DFT results

When the etch step (*N)2(*NH)SnF + HF(g) → (*N)2SnF2···*NH2 (HF adding across the Sn-N back bond (to *NH); Sn in place of the reacting Si atom) on β-Si3N4(0001) (NH2: 6.0 nm⁻², NH: 6.0 nm⁻²) (lateral cell size: 1.50 nm²) is calculated with transition-state theory on HSE06-D3(BJ)//r²SCAN+rVV10 (remark: r2SCAN+rVV10 missed its lab check on barriers; the saddle may be that of another motion), the log₁₀ of the barrier-crossing rate (s⁻¹ per free site) from the gas phase at 250 °C and 1 Torr is 1.7, the log₁₀ of the barrier-crossing rate (s⁻¹ per free site) from the gas phase at 600 °C and 1 Torr is 1.9, the log10 of the rate constant in s⁻¹ for reaction from the adsorbed state at 25 °C is -0.5, the log10 of the rate constant in s⁻¹ for reaction from the adsorbed state at 250 °C is 4.9 and the log10 of the rate constant in s⁻¹ for reaction from the adsorbed state at 600 °C is 7.8. When an O atom (bonded to 2 In and 1 Ga; 3.07 Å from the defect) at interstitial H (charge -1; as H on metal; nearest metals Ga at 1.7 Å, Zn at 1.9 Å, Ga at 2.4 Å, Ga at 2.6 Å and Ga at 3.2 Å) in a-InGaZnO4 obtained at a quenching rate of 3 K ps⁻¹ is calculated with HSE06 on r²SCAN geometries (remark: such values missed their lab check; a learned potential made the glass; usually not the lowest form at this charge), the ¹⁷O quadrupole coupling C_Q (eQV_zz/h) is 5.61 MHz. When gaseous BCl(OMe)⁻ (singlet, anion of: chloro(methoxo)boron) is calculated with ωB97X-D3(BJ), the B–Cl separation is 1.969 Å, the B–O separation is 1.387 Å and the angle Cl-B-O is 102 degrees. We ran HSE on V_Ga in beta-Ga2O3 [C2/m] (charge +2, spin 3/2, on the Ga site with 4 O at a mean 1.84 Å, about C1 symmetry, nucleus: Ga with 6 O at 1.92 to 2.09 Å, 2.0 Å from the atom with the most spin) (remark: a lower, rearranged state exists; the state is in doubt; the ground state is unsure; the isotropic part lacks core polarization) and found that its isotropic hyperfine parameter a(⁶⁹Ga) is -25.7 MHz and its ⁶⁹Ga anisotropic hyperfine parameter b (A∥ = a + 2b) is -0.29 MHz. When the gas-phase reaction Hf(MeCp)2Me(OMe) + H2O → Hf(MeCp)Me(OH)(OMe) + MeCpH is calculated with CCSD(T)//PBE0-D3(BJ) (remark: not checked against measurements), the ΔrH(298 K) is 8.9 kJ mol⁻¹. We ran a collision-limit estimate on PBE0-D3(BJ) on the gas-phase reaction Al(NMe2)(OiPr)2 → Al(NMe2)(OiPr) + OiPr (remark: not checked against measurements) and found that its maximum possible log10 k∞ at 200 °C, k∞ in s⁻¹ is -30.3, its maximum possible log10 k∞ at 300 °C, k∞ in s⁻¹ is -21.5 and its maximum possible log10 k∞ at 400 °C, k∞ in s⁻¹ is -15.2. We ran r²SCAN molecular dynamics on a recoiling Si atom in SiC [P63mc] (4H polytype, on one of the polytype's inequivalent sites, bonded to 4 C, 192-atom cell at 0 K, kicked along [0 1 -1 0.21], 68° from pointing at a bonded neighbour, on a line that passes 1.7 Å from the Si atom 2.6 Å ahead) and found that its largest single-atom E_kin excluding the struck atom, following a recoil of 11.9 eV is 3.1 eV, its largest single-atom E_kin excluding the struck atom, following a recoil of 14.3 eV is 4.0 eV, its largest single-atom E_kin excluding the struck atom, following a recoil of 17.2 eV is 5.2 eV, its largest single-atom E_kin excluding the struck atom, following a recoil of 20.6 eV is 7.1 eV, its largest single-atom E_kin excluding the struck atom, following a recoil of 22.6 eV is 8.6 eV and its largest single-atom E_kin excluding the struck atom, following a recoil of 24.8 eV is 1.7 eV. When the dissociation of adsorbed SiH3N(CH3)2 to adsorbed N(CH3)2 and SiH3 on Si-terminated TiSi(210) (lattice constants b < c < a) is calculated with harmonic transition-state theory on RPBE//rev-vdW-DF2, the lg(k_fwd/s⁻¹) at 200 °C is 7.5, the lg(k_fwd/s⁻¹) at 300 °C is 8.5, the lg(k_fwd/s⁻¹) at 400 °C is 9.2, the log10 of the reverse rate constant in s⁻¹ at 300 °C, per site at unit coverages is 8.9 and the log10 of the reaction probability per incident gas molecule at 300 °C is -7.2. When a three-coordinated Si dangling-bond site (all three neighbours Si) near the interface of HfO2/SiO2 on a Si(001) substrate (0.6 Å into the Si from interface 4, the lower (001) face of Si against SiO2, total charge 0, reaction: Si• + HF → Si-F + H) is calculated with r²SCAN+rVV10 + transition-state theory with a kT/h prefactor (remark: one path at one site in one model; the released atom ends up bonded, not free; not checked against measurements), the log10(k_rev/s⁻¹) with zero-point energy correction at 125 °C is -3.7 and the log10(k_rev/s⁻¹) with zero-point energy correction at 400 °C is 3.3. When the reaction Cl* + H* → HCl(g) (recombinative desorption) at the two atoms of the upper terrace's last dimer (Si-Cl and Si-H) on otherwise H-terminated Si(001)-(2×1) with rebonded SB steps (4.73 nm² simulation cell) is calculated with rev-vdW-DF2//r²SCAN+rVV10 (remark: not checked against measurements; a bare dimer is flat rather than buckled in some state), the reaction energy ΔEr to the isolated products is 2.74 eV, the reaction energy to the adsorbed products, before desorption is 2.46 eV and the ΔE_des of the gaseous product is 0.28 eV. When a Cl atom (in Cl3Mo; bonded to Mo, and to Ru of the surface; Cl-Mo 2.36 Å, Cl-surface Ru 2.57 Å) of the adsorbed product of the step MoCl4* → MoCl3* + Cl* (earlier: MoCl5 dissociates at its bond to Cl) on bare Ru(0001) (coverage 0.99 per nm²) is calculated with r²SCAN on r²SCAN+rVV10 geometries (remark: the product may have lower forms), the initial-state Bader charge of Cl (no core hole) is -0.54 e, the Bader charge on Cl in the core-hole state, including the charge of the hole is -0.03 e and the Bader electron gain ΔN of the adsorbate in response to core ionization (overestimates the transferred charge) is 0.74. We ran HSE on an O vacancy close to the interface between SiO2 and 4H-SiC(11-20) (interface 1, depth 2.0 Å into a-SiO2, 2 silicon neighbors) (remark: one site in one model; a metastable level; the defect moves or rebonds away from this site; a nearby site is lower; a lower state of another sort isn't counted; the carrier is trapped on other atoms nearby; not converged with the cell's size; this method missed its lab check; includes rebonding) and found that its vertical -1 → -2 trap level referenced to the VBM of 4H-SiC is 3.23 eV, its vertical -2 → -1 trap level referenced to the VBM of 4H-SiC is 1.35 eV and its ΔQ between the relaxed geometries of charge states -1 and -2 is 7.5 amu^½ Å. We ran one-shot HSE06 on r²SCAN+rVV10 orbitals and geometries on a freestanding (110)-oriented rutile TiO2 (P42/mnm) film 4 cation layers thick (2 by 1 cell, each surface having taken up 1 H2O for every 38 Å²) (remark: not checked against measurements; sensitive to the arrangement of H) and found that its ΔIP vs. bare film (bulk VBM reference, mean of both surfaces) is -1.12 eV. We ran r²SCAN+rVV10 on a Si atom (bonded to 3 H and O) of gaseous silanol (SiH3(OH)) (isolated gas-phase molecule) and found that its shortest Si-H bond distance is 1.48 Å, its longest Si-H bond distance is 1.49 Å and its d_Si-O is 1.65 Å. When a free-standing 0.57 nm thick (110) film of CuAl2 intermetallic [I4/mcm] ([1-1-1] transport at 300 K, 5-atomic-layer slab with two Al-terminated surfaces, each cleaved 1.35 Å above the underlying Al layer) is calculated with r²SCAN (remark: not checked against measurements), the ballistic conductance per unit width G/W is 7.73 G₀/nm, the area-normalized ballistic conductance is 1.06 ×10¹⁵ S/m², the ballistic conductance per area normalized to the bulk value is 1.11 and the conductivity normalised by its bulk value at the same constant τ is 0.748. When the reaction Ir(EtCp)(cod)* → Ir(cyclo[C(CHCH3)CHCHCHCH])(cod)* + H* on Ir(111) precovered with 7.4 O per nm² (1.61 nm² cell, cod: 1,5-cyclooctadiene) is calculated with rev-vdW-DF2, the breaking C-H bond distance at the TS is 1.74 Å, the magnitude of the imaginary frequency at the transition state in the rigid-slab approximation is 612 cm⁻¹, the transition-state net Bader charge of the adsorbate is 0.64 e and the ZPE(TS) − ZPE(reactant state) is -0.16 eV. We ran r²SCAN + defect scattering theory on W on Si's site in Ni2Si [Pnma] (remark: not checked against measurements) and found that its average residual resistivity per at.% over crystal directions, dilute limit is 36.7 μΩ cm per at.%, its Δρ0,a/c in the dilute limit is 36.0 μΩ cm per at.%, its dρ_0,b/dc (c → 0) is 34.3 μΩ cm per at.% and its residual resistivity increase per at.% of defects along [001], dilute limit is 39.9 μΩ cm per at.%. We ran scalar-relativistic Hartree-Fock on an isolated neutral Sn–Hg atom pair (lowest state found, referenced to the free atoms) (remark: not checked against measurements) and found that its interaction energy at a separation of 0.9 Å is 533.7 eV, its interaction energy at a separation of 1 Å is 342.0 eV, its interaction energy at a separation of 1.1 Å is 224.5 eV, its interaction energy at a separation of 1.2 Å is 147.8 eV, its interaction energy at a separation of 1.3 Å is 96.62 eV and its interaction energy at a separation of 1.4 Å is 63.15 eV. When Mo(111) with adsorbed C2H2 is calculated with rev-vdW-DF2 (remark: this method missed its lab check), the ΔE_ads (negative for stable adsorption) is -3.49 eV and the ΔE_form (ref. CH4(g) and H2(g)) is 1.02 eV. We ran PBE0-D3(BJ)//ωB97X-D3(BJ) on the gas-phase ion-pair formation e⁻ + SiMe2(nPr) → SiMe2⁻ + nPr⁺ (rearranged) + e⁻ (remark: not checked against measurements) and found that its thermochemical reaction threshold ΔE(0 K) is 9.29 eV. We ran r²SCAN ΔSCF on r²SCAN+rVV10 geometries on an O atom (bonded to O and Si of the surface) of adsorbed atomic O on amorphous SiO2 with 4.1 OH per nm² (coverage 0.69 per nm²) (remark: not checked against measurements; one small patch, and a learned potential made the glass; the surface is metastable, as it has a lower form; a bond of the surface opens; less sure, as electrons probably drifted into a level that the hole pulls down) and found that its O 1s CLS relative to O coordinated to 2 H in an isolated H2O molecule is -0.56 eV and its core-hole screening part of the O 1s CLS relative to O coordinated to 2 H in an isolated H2O molecule is -3.05 eV. When Gd-doped polar orthorhombic ZrO2 (Pca2₁) with Gd on 6.25% of cation sites and charge-compensating vacancies on 1.56% of O sites (biaxially strained (-1%) (001) film, single Zr30Gd2O63 SQS, coherent polarization reversal through the tetragonal structure) is calculated with r²SCAN+rVV10, the mean anion shift relative to the cation sublattice is 0.530 Å and the average dynamical charge per anion along the switching path is -2.03 e. We ran RPBE//rev-vdW-DF2 on Si–F bond scission in SiF* to give Si* and F* on Ni/Si-terminated NiSi(111) (remark: not checked against measurements) and found that its ΔE of reaction with adsorbates at infinite separation is -0.36 eV. We ran transition-state theory with Eckart tunneling on ωB97M-V//ωB97X-D3(BJ) on the homogeneous gas-phase silylation step RhCl(CO)2 + Si2Cl6 → Rh(SiCl3)(CO)2 + SiCl4 (remark: not checked against measurements; overstated, as the saddle lies below the reactants) and found that its log10 of the ratio of reaction rate to collision rate at 100 °C in the high-pressure limit is -5.0, its log10 of the ratio of reaction rate to collision rate at 200 °C in the high-pressure limit is -5.3, its log10 of the ratio of reaction rate to collision rate at 300 °C in the high-pressure limit is -5.5 and its log10 of the ratio of reaction rate to collision rate at 400 °C in the high-pressure limit is -5.6.